crystal, space group, system, method, remark, result
3R-copper scandium oxide, -, vacant O site, HSE, -, ε(2+/+) − Ev 0.64 eV; Ec − ε(2+/+) 2.96 eV; ε(+/0) − Ev 1.13 eV; donor ionization energy (+/0) 2.47 eV
MgSb2Sn, I-42d, O replacing Sb, HSE, -, ε(+/0) − Ev 0.32 eV; donor ionization energy (+/0) 0.70 eV; acceptor ionization energy (0/-) 0.43 eV; Ec − ε(0/-) 0.59 eV
Ga2MgN4Si, I-42m, Al replacing Si, r²SCAN with HSE06 band edges, -, acceptor ionization energy (0/-) 0.88 eV; Ec − ε(0/-) 3.32 eV
AsIn3Se6, P-1, "Mg replacing In, atomic position 2i: 0.35, 0.64, 0.64", r²SCAN+rVV10 with HSE06 band edges, -, acceptor ionization energy (0/-) 0.03 eV; Ec − ε(0/-) 1.38 eV
Li2NbO6Ta, R3, "vacant O site, on the 9b lattice site at 0.05, 0.34, 0.78", HSE, further charges may be stable, ε(2+/+) − Ev 4.30 eV; Ec − ε(2+/+) 0.85 eV; ε(+/0) − Ev 4.47 eV; donor ionization energy (+/0) 0.68 eV
AlCu2InSe4, I-42m, Sn replacing In, HSE, -, ε(+/0) − Ev 0.82 eV; donor ionization energy (+/0) 0.35 eV; acceptor ionization energy (0/-) 1.15 eV; Ec − ε(0/-) 0.03 eV
NaSn2(PO4)3, R-3c, Na vacancy, r²SCAN with HSE06 band edges, -, acceptor ionization energy (0/-) 0.20 eV; Ec − ε(0/-) 5.16 eV
wurtzite aluminium nitride, P63mc, pair made of Ca replacing Al and C replacing N, r²SCAN, C_N–Ca_Al(+4) may not be converged, ε(4+/0) − Ev 0.30 eV